Calculated properties

reaction Ru(C6H6)(chd)* → Ru(cyclo[CCHCHCHCHCH])(chd)* + H* on Ru(0001) precovered with 7.5 NH per nm², 1.59 nm² cell, chd: 1,3-cyclohexadiene
functional: RPBE//rev-vdW-DF2
energy of the transition state relative to the gas-phase reactant: 1.75 eV

MoCl5* dissociation to MoCl4* + Cl* on H/Mo(110) with 10.7 H atoms/nm², surface cell area 1.12 nm²
functional: optB88-vdW//rev-vdW-DF2
remark: the same calculation in rev-vdW-DF2 missed its lab check on clean surfaces' barriers; the saddle has no imaginary mode on a rigid slab; the layer rearranges into a higher form than its reference, and a lower one may exist
energy of the transition state relative to the gas-phase reactant: -4.62 eV

*SiClI3 → *SiClI2 + *I on CoSi2(111) (Si-terminated)
functional: RPBE//rev-vdW-DF2
energy of the transition state relative to the gas-phase reactant: 0.82 eV

decomposition of surface-bound Al(CH3)Cl2 to surface-bound Al(CH3)Cl and chlorine adatom on Ni(111)
functional: r2SCAN+rVV10//rev-vdW-DF2
remark: the same calculation in rev-vdW-DF2 missed its lab check
energy of the transition state relative to the gas-phase reactant: -2.11 eV